monoclinic titanium telluride TiTe3 (space group P2_1/m) by rev-vdW-DF2 → E_f -0.5 eV atom⁻¹